{"compound": "thermal ALD of Ir on Ir(111) from Ir(CH2CHCHCH2)Cp, then NH3, then H2", "system": "doses: 10 Pa for 2 s then 100 Pa for 10 s then 100 Pa for 10 s, with 5 s purges", "method": "a mean-field microkinetic model on r2SCAN+rVV10//rev-vdW-DF2 (worse than guessing on published processes)", "remark": "this model missed its lab check; the model has no sink for the precursor's carbon, so any that stays limits growth", "lowest temperature of the ALD window (scanned from 50 to 400 °C) [°C]": 250}
{"compound": "ABC-type thermal ALD of Mo on Mo(321) (A = Mo(CH2CHCH2)Cp(CO)2, B = O3, C = H2)", "system": "doses: 10 Pa for 2 s then 100 Pa for 10 s then 100 Pa for 10 s, with 5 s purges", "method": "a mean-field microkinetic model on RPBE//rev-vdW-DF2 (worse than guessing on published processes)", "remark": "this model missed its lab check; every site acts as a step edge in the model; the precursor already loosens a ligand as it lands; the model has no sink for the precursor's carbon, so any that stays limits growth; temperatures at which the model couldn't be solved count as giving no growth; saturation is unsure, as dense layers rebuild the surface", "lowest temperature of the ALD window (scanned from 50 to 400 °C) [°C]": 250}
{"compound": "AB-type thermal ALD process (A = RhCl3, B = SiH4) for RhSi on Si-terminated RhSi(011) in the MnP structure (lattice constants b < a < c)", "system": "doses: 10 Pa for 2 s then 100 Pa for 10 s, with 5 s purges", "method": "a mean-field microkinetic model on RPBE//rev-vdW-DF2 (worse than guessing on published processes)", "remark": "this model missed its lab check; growth from the precursor alone may be false; some by-products' volatility is assumed; saturation is unsure, as dense layers rebuild the surface; near this end, growth that counts as self-limited may still rise with the dose; near this end, the cycles swing, perhaps falsely, and their mean is taken", "lowest temperature of the ALD window (scanned from 50 to 400 °C) [°C]": 75}
{"compound": "thermal ALD of Ru on Ru(0001) from Ru(CH2CHCHCH2)(PhEt), then H2O", "system": "doses: 10 Pa for 2 s then 100 Pa for 10 s, with 5 s purges, PhEt: ethylbenzene", "method": "a mean-field microkinetic model on optB88-vdW//rev-vdW-DF2 (worse than guessing on published processes)", "remark": "this model missed its lab check; the precursor already loosens a ligand as it lands; the model has no sink for the precursor's carbon, so any that stays limits growth", "lowest temperature of the ALD window (scanned from 50 to 400 °C) [°C]": 350}
{"compound": "Rh deposition on an Rh(111) substrate by thermal ALD with sequential exposures to RhF6 and then B2H6", "system": "doses: 10 Pa for 2 s then 100 Pa for 10 s, with 5 s purges", "method": "a mean-field microkinetic model on optB88-vdW//rev-vdW-DF2 (worse than guessing on published processes)", "remark": "this model missed its lab check; saturation is unsure, as dense layers rebuild the surface; near this end, the outcome rests on a by-product's vapour pressure, which is very unsure", "lowest temperature of the ALD window (scanned from 50 to 400 °C) [°C]": 200}